## AuS, film, in (10-10) orientation,, roughly 10 Å in thickness, outermost S sites occupied by Se
DFT-PBEsol results
DOS near E_F (about ±0.2 eV): 0.807 states/eV per atom

## TaSiC2 (P63mc)
DFT-PBE results
DOS near E_F (about ±0.2 eV): 0.367 states/eV per atom
arithmetic mean of the Voigt and Reuss shear moduli: 96.40 GPa
Young's modulus E in the Hill approximation: 248.9 GPa
elastic modulus C11: 374.8 GPa
elastic modulus C12: 111.8 GPa
elastic modulus C13: 104.7 GPa

## CoTiSi(10-10) surface (P-62m), film 20.9 angstroms in thickness
DFT (LDA) results
DOS near E_F (about ±0.2 eV): 0.886 states/eV per atom

## PdPtFe2 (I4/mmm)
DFT-PBE results
DOS near E_F (about ±0.2 eV): 0.624 states/eV per atom
average v_F: 4.521 10⁵ m/s
DOS spin polarization near E_F: -44.28 %
largest local magnetic moment (spin contribution): 3.030 μ_B

## AuNiPdSn (P3m1), (11-20) surface, 4.0 Å film
DFT-r2SCAN results
remark: doubtful
DOS near E_F (about ±0.2 eV): 0.620 states/eV per atom

## MoTaN2, film, in (10-10) orientation,, roughly 8 Å in thickness, outermost N sites occupied by P
DFT-PBE results
DOS near E_F (about ±0.2 eV): 0.591 states/eV per atom

## SnSiGe2 (P3m1)
rev-vdW-DF2 results
DOS near E_F (about ±0.2 eV): 0.078 states/eV per atom

## TaSi2(001) surface (Fddd), film 10.8 angstroms in thickness
DFT-PBEsol results
DOS near E_F (about ±0.2 eV): 0.645 states/eV per atom

## Fe(111) surface (Fm-3m), film 5.9 angstroms in thickness
DFT-PBEsol results
remark: doubtful
DOS near E_F (about ±0.2 eV): 1.656 states/eV per atom

## VTaP2(100) surface (Imm2), film 8.1 angstroms in thickness
vdW-DF results
DOS near E_F (about ±0.2 eV): 0.859 states/eV per atom

## pyrite-type AuSb2(001) surface, film 13.6 angstroms in thickness
DFT-PBE results
DOS near E_F (about ±0.2 eV): 0.398 states/eV per atom

## In3Ag2, film, in (0001) orientation,, roughly 12 Å in thickness, outermost In sites occupied by Sb
WC results
remark: doubtful
DOS near E_F (about ±0.2 eV): 0.456 states/eV per atom

## NiPtSi(11-20) surface (P3m1), film 7.8 angstroms in thickness
DFT-PBE results
DOS near E_F (about ±0.2 eV): 0.568 states/eV per atom

## PtPdZn2 (Cmcm), (010) surface, 8.1 Å film
DFT-PBE results
remark: doubtful
DOS near E_F (about ±0.2 eV): 0.356 states/eV per atom

## GeSb (Fm-3m)
DFT-PBE results
DOS near E_F (about ±0.2 eV): 0.486 states/eV per atom
average v_F: 14.54 10⁵ m/s

## SnCuAg2(010) surface (P21/m), film 4.5 angstroms in thickness
DFT-PBEsol results
DOS near E_F (about ±0.2 eV): 0.517 states/eV per atom

## Nb2Ti3N5 (Immm)
LDA (VWN) results
DOS near E_F (about ±0.2 eV): 0.446 states/eV per atom

## CrSi2(110) surface (I4/mmm), film 6.5 angstroms in thickness
PW91 results
remark: doubtful
DOS near E_F (about ±0.2 eV): 0.911 states/eV per atom

## CrSr3N3(0001) surface (P63/m), film 13.1 angstroms in thickness
DFT-PBEsol results
remark: doubtful
DOS near E_F (about ±0.2 eV): 0.230 states/eV per atom

## PdAu3, (111) film, about 9 Å thick
DFT-PBEsol results
remark: doubtful
DOS near E_F (about ±0.2 eV): 0.402 states/eV per atom

## AgCoSi4(11-20) surface (R-3m), film 5.7 angstroms in thickness
DFT-PBE results
DOS near E_F (about ±0.2 eV): 0.436 states/eV per atom

## TaFeSe4 (Cm), ultrathin sheet, N = 4 layers
r2SCAN+rVV10 results
remark: doubtful
DOS near E_F (about ±0.2 eV): 0.240 states/eV per atom

## GaTiSb(100) surface (Fdd2), film 6.6 angstroms in thickness
DFT (LDA) results
DOS near E_F (about ±0.2 eV): 0.900 states/eV per atom

## Mo2W2STe7 (Pm), ultrathin sheet, N = 2 layers
PBE+rVV10L results
DOS near E_F (about ±0.2 eV): 0.318 states/eV per atom